| crystal | symmetry | theory | remark | ΔH_mix relative to CsHgBrI2 (P21/m) and CsHgBrCl2 (P21/m) [meV per atom] |
|---|---|---|---|---|
| CsHgBrICl | P21/m | PBEsol+D3(BJ) | doubtful: it includes the strain energy of another functional's geometry | -5.289 |